According to HISS, O interstitial near the Si4O5N2–Si(001) interface (0.1 Å deep in the amorphous Si4O5N2 measured from interface #1, number of Si bonds 2 for charge 0 e and 2 for charge -2 e) (remark: one site in one model; one charge is only metastable; its rebonding leaves an atom further out short of a bond; the same calculation in HSE06 missed its lab check) has a transition level above valence band of Si (0/-1) of 4.36 eV and a transition level above valence band of Si (0/-2) of 2.69 eV.
According to DFT-HSE06, a silicon vacancy with 4 added hydrogen atoms near the interface of Si3N4 on silicon(001) (at a depth of 1.2 Å in the Si from interface 1) (remark: one site in one model; one charge is only metastable; a nearby site is lower; a lower state of another sort isn't counted; includes a wider rearrangement of the stack; its depth differs with its charge; this method missed its lab check) has a transition level above valence band of Si (+2/+1) of -0.44 eV.
According to TASK, a Si vacancy with added 3 H near the interface of HfO2 on Si(001) (3.1 Å into the Si from interface 1, the upper (001) face of Si against HfO2) (remark: one site in one model; the same calculation in HSE06 missed its lab check) has a transition level above valence band of Si (+1/0) of 0.11 eV and a transition level above valence band of Si (0/-1) of 0.88 eV.
At the DFT-HSE06 level, a Si vacancy near the interface of Si2N2O on Si(001) (3.5 Å into the Si from interface 2, at a site bonded to 4 Si) (remark: one site in one model; a nearby site is lower; a lower state of another sort isn't counted; includes a wider rearrangement of the stack; its rebonding leaves an atom further out short of a bond; not converged with the cell's size; this method missed its lab check) shows a transition level above valence band of Si (+1/0) of 0.47 eV, a transition level below conduction band of Si (+1/0) of 0.65 eV, a transition level above valence band of amorphous Si2N2O (+1/0) of 2.26 eV and a transition level below conduction band of amorphous Si2N2O (+1/0) of 2.75 eV.
According to TASK, H interstitial near the SiO2–Si(111) interface (0.1 Å deep in the amorphous SiO2 measured from interface #1, number of Si bonds 2 for charge +1 e and 1 for charge -1 e) (remark: one site in one model; a metastable level in HSE06; the same calculation in HSE06 missed its lab check) has a transition level above valence band of Si (+1/0) of 0.44 eV.
At the DFT-HSE06 level, H_i near the interfaces of the Hf0.5Zr0.5O2/SiO2/Si(001) stack (0.7 Å into the amorphous SiO2 from interface 2, the first interface of SiO2 with Hf0.5Zr0.5O2, bonded to 1 O at charge +1, bonded to 1 Hf + 1 Zr at charge -1) (remark: one site in one model; its depth differs with its charge; this method missed its lab check) shows a transition level above valence band of Si (+1/-1) of 0.55 eV, a transition level below conduction band of Si (+1/-1) of 0.58 eV, a transition level above valence band of amorphous SiO2 (+1/-1) of 4.07 eV, a transition level below conduction band of amorphous SiO2 (+1/-1) of 3.40 eV, a transition level above valence band of amorphous Hf0.5Zr0.5O2 (+1/-1) of 3.65 eV and a transition level below conduction band of amorphous Hf0.5Zr0.5O2 (+1/-1) of 1.66 eV.
According to DFT-r2SCAN, O_i near the interfaces of the HfO2/SiO2/Si(001) stack (upper (001) Si/SiO2 face, interface 1, 0.6 Å into Si, bonded to 2 Si (charge 0) or 2 Si (charge -2)) (remark: one site in one model; one charge is only metastable; its rebonding leaves an atom further out short of a bond; the defect moves or rebonds away from this site; not converged with the cell's size; its depth differs with its charge; the same calculation in HSE06 missed its lab check) has a transition level above valence band of Si (0/-1) of 3.18 eV and a transition level above valence band of Si (0/-2) of 2.12 eV.